First-principles data

## Cu2SnBr6 [No. 148]
derived from AMSET without the carriers' screening of phonons (r2SCAN's bands fitted to HSE06's, with spin-orbit coupling), and from the phonons' Boltzmann equation (r2SCAN+rVV10) results
peak p-type ZT at 900 K with the lattice thermal conductivity scaled from 300 K: 1.232

## MgCd2ZnO4 [Imma]
derived from AMSET without the carriers' screening of phonons (r2SCAN's bands fitted to HSE06's, with spin-orbit coupling), and from the phonons' Boltzmann equation (r2SCAN) results
peak p-type ZT at 900 K with the lattice thermal conductivity scaled from 300 K: 0.63

## zinc blende cadmium sulfide [No. 216], temperature: 300
derived from AMSET without the carriers' screening of phonons (r2SCAN's bands fitted to HSE06's, with spin-orbit coupling), and from the phonons' Boltzmann equation (r2SCAN+rVV10) results
peak p-type ZT at 900 K with the lattice thermal conductivity scaled from 300 K: 0.494

## MgCd3Se4 [No. 215]
derived from AMSET without the carriers' screening of phonons (r2SCAN's bands fitted to HSE06's, with spin-orbit coupling), and from the phonons' Boltzmann equation (r2SCAN+rVV10) results
peak p-type ZT at 900 K with the lattice thermal conductivity scaled from 300 K: 0.56

## Zn3Sn2O7 [No. 36]
derived from AMSET without the carriers' screening of phonons (r2SCAN's bands fitted to HSE06's, with spin-orbit coupling), and from the phonons' Boltzmann equation (r2SCAN) results
peak p-type ZT at 900 K with the lattice thermal conductivity scaled from 300 K: 0.0435

## half-Heusler TiPtGe [F-43m]
derived from AMSET without the carriers' screening of phonons (r2SCAN's bands fitted to HSE06's, with spin-orbit coupling), and from the phonons' Boltzmann equation (r2SCAN) results
peak p-type ZT at 900 K with the lattice thermal conductivity scaled from 300 K: 0.4642

## Mg3ZnSe4 [No. 215]
derived from AMSET without the carriers' screening of phonons (r2SCAN's bands fitted to HSE06's, with spin-orbit coupling), and from the phonons' Boltzmann equation (r2SCAN+rVV10) results
peak p-type ZT at 900 K with the lattice thermal conductivity scaled from 300 K: 0.181

## Y2Se3 [Fddd]
derived from AMSET without the carriers' screening of phonons (r2SCAN's bands fitted to HSE06's, with spin-orbit coupling), and from the phonons' Boltzmann equation (r2SCAN+rVV10) results
peak p-type ZT at 900 K with the lattice thermal conductivity scaled from 300 K: 0.288

## NaBeSb [No. 194]
derived from AMSET without the carriers' screening of phonons (r2SCAN's bands fitted to HSE06's, with spin-orbit coupling), and from the phonons' Boltzmann equation (r2SCAN+rVV10) results
peak p-type ZT at 900 K with the lattice thermal conductivity scaled from 300 K: 0.521

## Al2SnTe [I-42d]
derived from AMSET without the carriers' screening of phonons (r2SCAN's bands fitted to HSE06's, with spin-orbit coupling), and from the phonons' Boltzmann equation (r2SCAN) results
peak p-type ZT at 900 K with the lattice thermal conductivity scaled from 300 K: 0.519

## CuHg2AlTe4 [No. 31]
derived from AMSET without the carriers' screening of phonons (r2SCAN's bands fitted to HSE06's, with spin-orbit coupling), and from the phonons' Boltzmann equation (r2SCAN+rVV10) results
peak p-type ZT at 900 K with the lattice thermal conductivity scaled from 300 K: 1.565

## BaZn2Si2O7 [No. 63]
derived from AMSET without the carriers' screening of phonons (r2SCAN's bands fitted to HSE06's, with spin-orbit coupling), and from the phonons' Boltzmann equation (r2SCAN) results
peak p-type ZT at 900 K with the lattice thermal conductivity scaled from 300 K: 0.0462